Calculated properties

enargite-type Cu$_3$PSe$_4$ by DFT (r2SCAN) => formation energy -0.2 eV/atom
SrNb2O4 (Pbcm) by DFT (r2SCAN) => volume 13 Å³/atom
CaInN (Cmcm, no. 63) by r2SCAN+rVV10 => bulk modulus 82 GPa
HfZr2Ge (P42/n) by DFT (r2SCAN) => density 8.65 g/cm³, energy above competing phases 46 meV/atom, cohesive energy 5.96 eV/atom, states at Fermi level 0.91 per eV per atom
Ga$_2$AlTe$_3$ (C2/m, no. 12) by r2SCAN+rVV10 => formation energy -0.4 eV/atom
Gd$_3$O$_4$ (P$\bar{3}$m1, no. 164) by DFT (r2SCAN) => bulk modulus 113 GPa
RbCdAs (P4/nmm, no. 129) by DFT (r2SCAN) => calculated band gap 0.6 eV
Cu$_3$ScS$_3$ (R$\bar{3}$, no. 148) by DFT (r2SCAN) => formation energy -0.9 eV/atom
Pt$_5$Cu$_3$Zn (P$\bar{3}$m1, no. 164) by DFT (r2SCAN) => bulk modulus 220 GPa
Mn$_4$VN$_5$ (I$\bar{4}$, no. 82) by DFT (r2SCAN) => formation energy -0.7 eV/atom
TlUVO$_6$ (P2$_1$/c, no. 14), Si-on-vanadium substitution (Si$_\text{V}$) by r2SCAN, against HSE06's band edges => defect's donor level, below the conduction-band bottom 2.24 eV, dopant acceptor level above the valence-band top 1.57 eV, defect's deepest level, from the nearer band edge 1.57 eV
Ti2WO7 (C2/m) by r2SCAN+U => density 5.12 g/cm³
LaY$_2$Pt$_9$(0001) surface (R$\bar{3}$m, no. 166) by DFT (r2SCAN) => surface energy 1.5 J/m2
Ru$_8$PdZn$_7$Sb$_8$ (Fm$\bar{3}$m, no. 225) by r2SCAN+rVV10 => formation energy -0.2 eV/atom
Bi$_4$Ti$_9$O$_{18}$ (P$\bar{1}$, no. 2) by DFT (PBEsol) => bulk modulus 36 GPa
Mg26AlSbSe26 (F-43m) by HSEsol => formation energy -1.3 eV/atom
α-Bi$_2$Ti$_4$O$_{11}$(1 0 0) surface by DFT (r2SCAN) => ionization potential 6.3 eV
TlCaReO$_5$ (Cmcm, no. 63) by DFT (r2SCAN) => calculated band gap 2.1 eV
WSeS (Pc, no. 7) by vdW-DF3-opt2 => magnetic moment 0.0 μB/atom
Ba$_3$InO (Imma, no. 74) by DFT (r2SCAN) => density 5.40 g/cm³, energy above competing phases -25 meV/atom, cohesive energy 3.67 eV/atom, states at Fermi level 0.67 per eV per atom
AsPS3 (P21/c) by HSE06+D3 => magnetic moment 0.0 μB/atom
Mg$_2$TaIr$_2$(0 0 1) surface (I4/mmm, no. 139), sites: 2 by the study of adsorption in the RPA (on RPBE's orbitals and structures) => energy of CO on one atom less that at its best other site, in the RPA -0.27 eV
Hf$_{10}$Ge$_7$(10$\bar{1}$1) surface (P$\bar{3}$1m, no. 162) by DFT (r2SCAN) => surface energy 1.9 J/m2
Ta$_4$Au$_4$C$_3$ (R$\bar{3}$m, no. 166) by DFT (r2SCAN) => density 16.28 g/cm³, energy above competing phases 4 meV/atom, cohesive energy 6.67 eV/atom, states at Fermi level 0.29 per eV per atom